Simulation summary

RbH2I3O9 (P1) by r²SCAN -> electron mass (at 5° from [10−1]) 0.96 m_e, electron mass (at 18° from [111]) 7.4 m_e, electron mass (at 16° from the normal to the ac plane) 12 m_e
RbIO3 (Pmn21) by r²SCAN -> electron mass (along c) 0.42 m_e, electron mass (along a) 0.47 m_e, electron mass (along b) 1.2 m_e
Na3Tl3MnCl8 (R-3m) by r²SCAN+U+rVV10 -> electron mass (in the ab plane) 0.58 m_e, electron mass (along c) 0.76 m_e
Ba3U4O12 (C2/m) by r²SCAN+U -> electron mass (along b) 2.3 m_e, electron mass (at 5° from a) 8.9 m_e, electron mass (at 5° from the normal to the ab plane) 19 m_e
CsRbPbCl4 (I4mm) by r²SCAN+rVV10 -> electron mass (in the ab plane) 0.29 m_e, electron mass (along c) 5.1 m_e
Tm(SeO3)Cl (Pnma) by r²SCAN -> electron mass (along b) 1.7 m_e, electron mass (along a) 9.1 m_e, electron mass (along c) 10 m_e
BaGdZn3GaO7 (P63mc) by r²SCAN -> electron mass (in the ab plane) 0.33 m_e, electron mass (along c) 0.33 m_e
C6H8BKN4 (Cmc21) by r²SCAN+rVV10 -> electron mass (along b) 1.3 m_e, electron mass (along a) 2.2 m_e, electron mass (along c) 4.2 m_e
NaYZn2F8 (I422) by r²SCAN -> electron mass (in the ab plane) 0.60 m_e, electron mass (along c) 0.57 m_e
K2AgPSe4 (Fddd) by r²SCAN+rVV10 -> electron mass (along b) 0.49 m_e, electron mass (along c) 0.49 m_e, electron mass (along a) 0.79 m_e
LiBH4·H2O (P21/c) by r²SCAN+rVV10 -> electron mass (at 11° from c) 0.61 m_e, electron mass (at 11° from the normal to the bc plane) 0.67 m_e, electron mass (along b) 0.71 m_e
Cd2VO3(PO4) (Cm) by r²SCAN -> electron mass (normal to the ab plane) 5.3 m_e, electron mass (along b) 7.6 m_e, electron mass (along a) 8.3 m_e
PtTiS4 (C2/m) by r²SCAN+rVV10 -> electron mass (at 11° from c) 0.27 m_e, electron mass (along b) 0.61 m_e, electron mass (at 11° from the normal to the bc plane) 2.0 m_e
K3AgS2 (R-3c) by r²SCAN+rVV10 -> electron mass (in the ab plane) 0.65 m_e, electron mass (along c) 0.28 m_e
C15H12N2O (P-1) by r²SCAN+rVV10 -> electron mass (along a) 1.7 m_e
LiBrF4 (I-4) by r²SCAN -> electron mass (in the ab plane) 2.2 m_e, electron mass (along c) 4.3 m_e